crystal  space group  system  functional  remark  result
vanadium bismuth oxide VBiO3  Pm-3m, cubic  using the AlBiO3 cell parameters  SCAN  -  density of states within about 0.2 eV of the Fermi level 0.623 states/eV per atom; spin polarisation near the Fermi level 75.07 %; largest spin moment on one atom 1.541 μB
lanthanum aluminum oxide LaAlO3  P2_1/m, monoclinic  -  HSE  -  elastic Debye temperature 485.0 K
MnSrBaSbO6  F-43m, cubic  -  SevenNet-0 (machine-learned potential)  without LO-TO splitting  highest zone-center phonon 602 cm⁻¹
CoAgInBi intermetallic  Pmn2_1, orthorhombic  -  PET-OMat-S (machine-learned potential)  -  formation energy 0.2 eV per atom
HfScIr2 intermetallic  P4_2/mmc, tetragonal  -  LDA  doubtful: it includes the strain energy of another functional's geometry  energy relative to the Fm-3m order 6.161 meV/atom
hafnium indium telluride Hf2InTe4  P2/m, monoclinic  -  GGA-PBEsol  -  density of states within about 0.2 eV of the Fermi level 0.417 states/eV per atom
Ta4CrMn3 intermetallic  P4/mmm, tetragonal  -  PET-OMat-S (machine-learned potential)  without LO-TO splitting  highest zone-center phonon 297 cm⁻¹
MgNi2Ga intermetallic  Fm-3m, cubic  -  r2SCAN+SOC  -  density of states within about 0.2 eV of the Fermi level 0.586 states/eV per atom
ZrMnTe4  P-3m1  on the lattice of TiMnTe4  MGGAC  -  density of states within about 0.2 eV of the Fermi level 0.384 states/eV per atom; spin polarisation near the Fermi level 56.02 %; largest spin moment on one atom 3.648 μB
ordered Sr0.8Ba0.2S  I4/mmm, tetragonal  -  LDA  -  volume 27 Å³ per atom
cesium lanthanum tin oxide CsLaSn2O6  P4/mmm, tetragonal  uniaxially strained by -0.5% along [001]  SevenNet-0 (machine-learned potential)  -  volume 14 Å³ per atom
Al2In2BP5  Cm, monoclinic  -2.4% biaxial strain parallel to (010)  r2SCAN+D4  -  computed smallest direct gap 0.934 eV
TaTiMoPd  P4mm  -  WC  -  density of states within about 0.2 eV of the Fermi level 0.795 states/eV per atom; mean Fermi velocity 3.442 10⁵ m/s
NiMn2PdPt2Ru2  C2/m, monoclinic  -  r2SCAN+rVV10  doubtful  formation energy -0.1 eV per atom
manganese copper sulfide MnCu4S5  I-4, tetragonal  +2% biaxial strain in (001), no Poisson relaxation  BEEF-vdW  -  density of states within about 0.2 eV of the Fermi level 0.544 states/eV per atom; spin polarisation near the Fermi level 28.64 %; largest spin moment on one atom 2.020 μB
zirconium niobium silicide ZrNb3Si2  Fmm2, orthorhombic  -  AM05  doubtful: it includes the strain energy of another functional's geometry  formation energy -0.7 eV per atom
copper tin zinc oxide CuSnZn2O4  Imm2, orthorhombic  at 2 GPa  rev-vdW-DF2  -  computed band gap 0.0 eV
Ba2Si3O8  P21  +0.75% biaxial strain in the (001) plane  r²SCAN  without LO-TO splitting  highest zone-center phonon 1162 cm⁻¹
ordered Mg0.5Cd0.5S  P3m1, trigonal  +2% biaxial strain in (10-10), no Poisson relaxation  B3PW91  -  computed band gap 3.2 eV
TaFeIrNi intermetallic  Pmmm, orthorhombic  -  r²SCAN  -  lowest optical phonon at the zone centre (negative if imaginary) 132.3 cm⁻¹
platinum nickel oxide PtNi3O6  R3, rhombohedral  -  r²SCAN  not the ground state  magnetic moment 0.4 μB per atom
niobium tungsten selenide NbWSe5  P2_1/m, monoclinic  +2.4% biaxial strain parallel to (100)  r2SCAN+rVV10  -  lattice constant a 9.319 Å; lattice constant b 3.529 Å; lattice constant c 10.50 Å; density 7.068 g/cm³; mean distance to the nearest neighbour 2.515 Å; shortest distance from W to its first shell of neighbours 2.511 Å
aluminum tin iodide Al2SnI6  R3, rhombohedral  using the Ga2SnI6 cell parameters  HSE06+D3  -  mean distance to the nearest neighbour 2.643 Å; mean distance from the Al site to its 4 nearest neighbours 2.569 Å
Zn2Cd3SSe4  R3m, rhombohedral  -  Stillinger-Weber (force field)  -  lowest optical phonon at the zone centre (negative if imaginary) 42.01 cm⁻¹